DFT results

Task: estimate the DFT-LDA result for a bilayer of PtSSe (S-Pt-Se from the bottom) on ZrS2 sliding from AbC AcB to AbC BaC stacking (sites lettered from the bottom, anions in capitals, strained to a common lattice) (remark: not checked against measurements).
Answer: peak interlayer shear stress out of AbC AcB stacking 421 MPa

Task: estimate the HSE result for Nb on Hf's site next to Sn on Hf's site in monoclinic HfO2 [P21/c] (charge -2, spin 1/2, about C1 symmetry, nucleus: O with 3 Hf at 2.07 to 2.32 Å and 1 Nb at 2.27 Å, 2.27 Å from the atom with the most spin).
Answer: a_iso(¹⁷O) -0.45 MHz, ¹⁷O dipolar hyperfine coupling T (A∥ = a_iso + 2T) -3.30 MHz, Voronoi atomic spin population ρ 0.030 electrons and p-orbital spin population in the atom's PAW sphere 0.006 electrons

Q: What does r2SCAN+rVV10 give for the reaction S-S + NH3 → S-NH2 + H-S of one molecule with one S-S bond in amorphous GeS2 (mean over 3 typical bonds) (remark: barely checked against measurements; a learned potential made the glass; probably about 0.2 eV too low, to judge by coupled cluster on molecules; many such bonds gave no path; at some sites it includes the molecule's move from another atom, where it may react more easily)?
A: The E_TS − E(lowest state of the molecule beside the bond) is 2.19 eV.

Q: What does HISS give for the Li–Li complex (Li(Zn)–Li(Zn)) in monoclinic IGZO [P2/m, monoclinic] (ordered cation arrangement, net magnetization 1 μB (q = +1), 0 μB (q = 0)) (remark: from an extrapolated curve; such values missed their lab check)?
A: The energy released on relaxing charge state +1 from the equilibrium geometry of charge state 0 to its own is 1.50 eV and the dimensionless Huang–Rhys coupling constant S for the defect relaxing in charge state +1 from its charge 0 geometry is 54.

Q: What does RPBE//rev-vdW-DF2 give for the reaction Ni(CH2CHCH2)(Cp)* → Ni(CH2CHCH)(Cp)* + H* on Al-terminated NiAl(100) (remark: the barrier may be too low, as DFT didn't follow the whole path)?
A: The energy barrier for the surface reaction from the adsorbed initial state is 0.68 eV and the apparent activation energy relative to the gas-phase reactant is -1.23 eV.

Q: What does r²SCAN give for V_In near the Al2O3/In0.5Ga0.5As(110) interface (2.6 Å toward the In0.5Ga0.5As interior from interface 2, at the lower (110) face of In0.5Ga0.5As against Al2O3, 4 As neighbour shell) (remark: one site in one model; includes a wider rearrangement of the stack; the carrier is trapped on other atoms nearby; the defect moves or rebonds away from this site; not converged with the cell's size; an unsure charge correction; the same calculation in HSE06 missed its lab check)?
A: The U_eff (q = -1) is 2.17 eV.

Q: What does r²SCAN give for MgZnO2 (Pmc21) with Ge on 3.12% of the Zn sites (6.6×10²⁰ cm⁻³) (ordered alloy, periodic array of neutral dopants, at the undoped r2SCAN lattice, site symmetry m, no spin-orbit coupling) (remark: not checked against measurements; another form is close in energy, and other methods may prefer it)?
A: The calculated second in-gap impurity band from the bottom, centroid E − E_VBM is 1.58 eV, the calculated lower band edge of the next-to-lowest impurity band in the gap, above E_V is 1.49 eV, the calculated E_top of the second-lowest in-gap impurity band − E_VBM is 1.60 eV, the occupation of the second-lowest in-gap impurity band is 100 %, the Ge-projected weight of the second-lowest impurity band within the bandgap is 24 % and the Ge-neighbor share of the second-lowest in-gap impurity band is 52 %.

Q: What does HISS give for a Si vacancy with 4 added H near the amorphous SiO2/amorphous InGaZnO4 interface (at a depth of 1.8 Å in amorphous SiO2 from interface 1) (remark: one site in one model; includes a wider rearrangement of the stack; the same calculation in HSE06 missed its lab check)?
A: The (+2/+1) charge transition level above the VBM of amorphous InGaZnO4 is 1.10 eV.

Task: estimate the DFT-LDA result for tetragonal (P42/nmc) ZrO2 with Ba on 6.25% of the cation sites and Nb on 12.5% of the cation sites (stress-free, one quasi-random Zr26Nb4Ba2O64 cell) (remark: the same calculation in r2SCAN+rVV10 missed its lab check; the tetragonal cell is distorted, and is tetragonal only on average; the cell is held, and may deform if free).
Answer: mean strain-clamped static permittivity, electronic plus ionic 33.1, minimum principal value of the static relative permittivity tensor at fixed strain 20.9, median principal value of the static relative permittivity tensor, constant strain 36.4 and largest principal static relative permittivity ε^S 41.8

Q: What does DFT-LDA give for Hf0.5Zr0.5O2:(Y,F) in the polar Pca2₁ phase, 3.12% cation-site Y and 1.56% anion-site F (zero stress, single Zr16Hf15YO63F SQS, homogeneous polarization switching via the tetragonal phase) (remark: the same calculation in r2SCAN+rVV10 missed its lab check; real films switch at far lower fields)?
A: The homogeneous-switching coercive field from the path's steepest slope, forward is 13.2 MV/cm and the backward-switching intrinsic E_c, from the steepest gradient of the energy–polarization path is 13.7 MV/cm.

Task: estimate the harmonic transition-state theory on r2SCAN+rVV10//rev-vdW-DF2 result for the reaction WO2Cl2* + Si* → WO2Cl* + SiCl* on Si-terminated tetragonal WSi2(112) precovered with 12.9 O per nm² (1.24 nm² of surface per periodic cell) (remark: the same calculation in rev-vdW-DF2 missed its lab check on clean surfaces' barriers; the surface itself rearranges; an adsorbed state may be short-lived; it may split as it lands; the layer rearranges into a higher form than its reference, and a lower one may exist; the barrier may be far too high, as the path may not begin at the reactant's lowest pose; may include a further rebuilding of the surface; only an estimate, as no saddle converged).
Answer: log10 of the forward rate constant in site⁻¹ s⁻¹ at 200 °C and unit coverages -21.3, log10 of the forward rate constant in site⁻¹ s⁻¹ at 300 °C and unit coverages -15.6 and log10 of the forward rate constant in site⁻¹ s⁻¹ at 400 °C and unit coverages -11.6

Task: estimate the PBE0-D3(BJ)//ωB97X-D3(BJ) result for the gas-phase abstraction Pt(MeCp)(CH3)3 + O → Pt(MeCp)(CH2)(CH3)2 + OH (remark: the same calculation in ωB97M-V missed its lab check on activation energies; the saddle lies below the separated products).
Answer: transition-state enthalpy relative to the separated reactants at 298 K for the triplet pathway -23.2 kJ mol⁻¹

Q: What does r2SCAN+rVV10//rev-vdW-DF2 give for the reaction 5 MoCl5(g) + 3/2 Si2Cl6(g) + 17 H2(g) → Mo5Si3(s) + 34 HCl(g) (remark: this method missed its lab check, putting depositions too far uphill)?
A: The ZPE-uncorrected reaction energy (electronic energies only) is 7.41 eV, the reaction free energy at 200 °C with each gas at 1 bar is 0.21 eV, the reaction free energy at 300 °C with each gas at 1 bar is -1.29 eV and the reaction free energy at 400 °C with each gas at 1 bar is -2.76 eV.

Q: What does LAK on r2SCAN geometries give for an O atom (bonded to 2 In and 1 Zn at 1.90 to 2.17 Å) in a-In–Ga–Zn–O with cation ratio In:Ga:Zn = 5:1:6 (quenched sample no. 5, free of defects) (remark: such values missed their lab check; a learned potential made the glass)?
A: The electric quadrupole coupling constant C_Q of the O-17 nucleus is 5.34 MHz.

Q: What does r²SCAN give for a (111)-oriented surface of cubic zirconium nitride [Fm-3m, cubic] (15.9 Å slab cleaved between layers 1.32 Å apart to expose N and Zr on opposite faces, positions optimized in the 1×1 cell, uppermost nitrogen atom of the nitrogen face) (remark: r2SCAN probably overstates the clean faces' magnetism)?
A: The outward displacement from the ideal bulk position is -0.32 Å, the lateral displacement relative to the bulk-terminated position is 0.00 Å, the q_Bader is -1.58 e, the minimum N-Zr distance is 2.021 Å and the atomic magnetic moment is 0.00 μ_B.

Task: estimate the RPBE result for diffusion of the pair of substitutional As and a vacancy on Si sites along the coincidence interface of tetragonal WSi2(110) with Ti-terminated TiN(111) (coincidence-site match of 4:9 surface cells, θ = 0.2°, TiN strain 1.2%, 0.4%) (remark: the same calculation in r2SCAN missed its lab check; an idealized interface).
Answer: migration barrier along [-111] 2.23 eV, migration activation energy in-plane, at right angles to [-111] 2.23 eV, lowest-direction migration energy relative to bulk 1.31 eV and migration barrier in the easiest direction minus the bulk's, plus the segregation energy 0.43 eV

Q: What does r2SCAN on r2SCAN+rVV10 geometries give for a C atom (in C9H21O3Ti; bonded to H, O and 2 C; one of 3 alike) of the adsorbed product of the step O-H* + Ti(OiPr)4 → O-Ti(OiPr)3* + iPrOH on chlorinated (0001) surface of α-Al2O3 carrying 5.1 terminal (singly bonded) Cl and 5.1 bridging OH per nm² (at a coverage of 0.73/nm²) (remark: the product may have lower forms)?
A: The C Bader charge (ground state) is 0.40 e, the net Bader charge of the core-ionized carbon atom, core-hole charge included is -0.61 e, the Bader electrons gained by the adsorbate upon core-hole creation (overestimates the charge transfer) is 0.18 and the difference between the highest and lowest initial-state C 1s shifts of like atoms is 0.11 eV.

Q: What does r2SCAN ΔSCF on r2SCAN+rVV10 geometries give for an S atom (in C2H5S; bonded to C, and to 3 Y of the surface) of reacted EtSH (split into C2H5S (on Y) and H (on O)) on bixbyite Y2O3(111) fluorinated to 3.1 bridge-bonded F atoms nm⁻² (at a coverage of 0.52/nm²) (remark: its lab check passed, but had no case like this; other products may be lower)?
A: The binding energy E_b of the sulfur 2p3/2 level with respect to the vacuum level of the surface without adsorbates (calibrated to one measured line) is 166.11 eV.

Task: estimate the r2SCAN+rVV10 result for a Sn-on-Cd substitution (Sn(Cd)) in zinc-blende cadmium telluride.
Answer: number of unpaired electrons in the +2 charge state 0.0, number of unpaired electrons in the +1 charge state 1, number of unpaired electrons in the 0 charge state 0.0 and Sn site-projected magnetic moment inside the PAW augmentation sphere, defect charge +1 0.14 μ_B

Q: What does r2SCAN+rVV10 give for a bilayer of GaSe-type Ga2SSe (Se-Ga-Ga-S from the bottom) on HfS2 in AbC BccB stacking (stacking listed bottom to top, anions in uppercase, layers strained to a common in-plane lattice constant) (remark: not checked against measurements)?
A: The energy relative to AbC AbbA stacking is 8.52 meV per unit cell, the distance from the top atomic plane of the lower layer to the bottom atomic plane of the upper layer is 3.241 Å, the ΔV (top vacuum − bottom vacuum) is -189.6 mV, the interlayer shear phonon frequency with the layers treated as rigid is 12.1 1/cm, the out-of-plane rigid-layer mode frequency is 28.5 1/cm and the 2D electron density lost by the bottom layer to the top layer is -0.86 ×10¹² cm⁻².

Task: estimate the r2SCAN+rVV10 on rescaled rev-vdW-DF2 geometries result for Sc in place of one Ru atom 2.3 Å below the stepped Ru(10-15) surface (remark: the same calculation in rev-vdW-DF2 missed its lab check on pure metals).
Answer: E_sub (Sc replacing Ru, solid Sc and Ru as references) -0.81 eV and E_segr from a like site at 3.9 Å depth to this site (negative if exothermic) -0.25 eV

Q: What does ωB97X-D3(BJ) give for the reactant complex of the gas-phase protolysis Cu(hfac)(cod) + HCl → Cu(cod)Cl + Hhfac (singlet; Hhfac: hexafluoroacetylacetone (enol), cod: 1,5-cyclooctadiene, hfac: hexafluoroacetylacetonate)?
A: The separation of the hydrogen and oxygen atoms between which the reaction forms a bond is 1.83 Å and the MBO of the H–O bond that forms in the reaction is 0.04.

Q: What does r2SCAN+rVV10 give for Nb6 cluster adsorbed on monolayer MoSe2 (most stable isomer not lying flat on the surface)?
A: The shortest Nb-Nb bond length in the cluster is 2.57 Å, the shortest distance to a surface Se atom is 2.54 Å, the q_B(cluster) is 1.89 e, the net spin magnetization of the cluster by Hirshfeld partitioning is 1.8 μ_B and the E_adh (vs. isolated cluster at its as-adsorbed geometry, positive if bound) is 6.50 eV.

Q: What does harmonic transition-state theory on r2SCAN+rVV10//rev-vdW-DF2 give for the reaction Si2H6* → SiH3SiH2* + H* on Si-terminated tetragonal MoSi2(112) precovered with 5.6 I per nm² (1.24 nm² cell) (remark: the same calculation in rev-vdW-DF2 missed its lab check on clean surfaces' barriers; the surface itself rearranges; the layer rearranges into a higher form than its reference, and a lower one may exist; the barrier may be far too high, as the path may not begin at the reactant's lowest pose; the search may have missed a lower arrangement of the layer)?
A: The log10(k_rev/s⁻¹) at 300 °C, per site at unit coverages is 3.8.